Task: estimate the r²SCAN result for AlBeCo2 (Fm-3m).
Answer: ρph(300 K) along the best-conducting direction (r2SCAN) 3.47 uOhm cm, r2SCAN electrical resistivity anisotropy ratio (max/min) 1, phonon-limited resistivity at 77 K from the Ziman formula (r2SCAN) 0.30 uOhm cm, phonon-limited temperature coefficient of resistivity α (r2SCAN, 300 K) 0.421 % per K, τ_Drude (300 K, r2SCAN) 41.9 fs and ħω_p (r²SCAN) 5.81 eV